* (0001) Ta2CSe2 surface in P-3m1: vdW-DF-cx surface energy per unit area 0.21 J m-2
* NdBiO2Cl2 in P4mm: HSE06 (remark: 4f levels left out) theoretical band-gap energy 3.68 eV
* (010) La2Ir3Al5 surface in Ibam: r2SCAN (remark: on (010), with the saddle 0.39 eV below the gas) activation barrier Ea for dissociative adsorption of H2O(g) calculated with the r2SCAN functional 0.00 eV
* Hf3SiO8 in P-43m: r2SCAN+rVV10 theoretical band-gap energy 4.81 eV